Calculations on the step in which adsorbed CH$_{3}$C(C)CC(CH$_{2}$)CH$_{2}$ and adsorbed O react to give adsorbed CH$_{3}$C(C)CC(CH)CH$_{2}$ and adsorbed OH on Ru(10$\bar{1}$5) with rev-vdW-DF2 (remark: not checked against measurements) yield a reaction energy (each species adsorbed separately) of 0.31 eV.
Calculations on the elementary step cyclo[C(CH$_{2}$CH$_{3}$)(O)CHCHCHCHCH]* + O* -> cyclo[C(CH$_{2}$CH$_{3}$)(O)CCHCHCHCH]* + OH* on the Mo(321) surface with r2SCAN+rVV10//rev-vdW-DF2 (remark: not checked against measurements) yield a reaction energy (each species adsorbed separately) of 0.45 eV.